Within HSE06-D3(BJ)//r²SCAN+rVV10, the reaction O-[C6H11]* + Hf(NMe2)4 → O-Hf(NMe2)3* + [C6H11]NMe2* (Hf(NMe2)4 = tetrakis(dimethylamido)hafnium) at a full inhibitor layer of 3-hexyne (bound by hexyne + H* → C6H11*; 2.8 per nm²), less one molecule per cell, on wurtzite CoO(0001) with 5.7 bridging OH per nm² (a model of native cobalt oxide) (1.40 nm² cell) (remark: not checked against measurements; an unconfirmed saddle) is found to have a transition-state energy (relative to the separated reactants) of 0.71 eV and an activation barrier (from the adsorbed state) of 1.66 eV. The reaction Si(NCO)4 → Si(NCO)3* + NCO* at a full inhibitor layer of (dimethylamino)trimethylsilane (bound by SiMe3(NMe2) → SiC5H14N* + ½ H2; 1.9 per nm²), less one molecule per cell, on pristine Ru(0001) (1.57 nm² cell) was studied in optB88-vdW//r²SCAN+rVV10 (remark: not checked against measurements), where its reaction energy (from the separated reactants to the adsorbed products) equals -2.31 eV. The reaction O-[C3H9Si]* + LaCp3 → O-La(C5H5)2* + [C3H9Si]C5H5 (LaCp3 = tris(cyclopentadienyl)lanthanum) at a full inhibitor layer of (dimethylamino)trimethylsilane (bound by SiMe3(NMe2) + H* → SiC3H9* + C2H7N; 2.8 per nm²), less one molecule per cell, on a-SiO₂ with a surface OH coverage of 4.1 per nm² (1.45 nm² cell) was studied in rev-vdW-DF2//r²SCAN+rVV10 (remark: not checked against measurements; one patch of a glass that a learned potential made; the slab has a lower form), where its transition-state energy (relative to the separated reactants) equals 2.26 eV, its activation barrier (from the adsorbed state) equals 3.09 eV, its reaction energy (from the separated reactants to the adsorbed products) equals 0.88 eV and its reaction energy (from the separated reactants to the separated products) equals 0.58 eV. The reaction O-H* + MoO2Cl2 → O-MoO2Cl* + HCl on rutile SnO₂(110) bearing 4.7 on-top (terminal) OH and 4.7 bridging OH per square nanometre (1.29 nm² cell, gas at 10 Pa) was studied in transition-state theory on rev-vdW-DF2//r²SCAN+rVV10 (remark: this method missed its lab check on sticking probabilities; sensitive to the slab's thickness), where its log10 of the net rate per site in s⁻¹, ignoring competing reactions (150 °C) equals -0.1, its log10 of the net rate per site in s⁻¹, ignoring competing reactions (250 °C) equals -0.2, its log10 of the net rate per site in s⁻¹, ignoring competing reactions (350 °C) equals -0.2 and its log10 of the net rate per site in s⁻¹, ignoring competing reactions (450 °C) equals -0.2.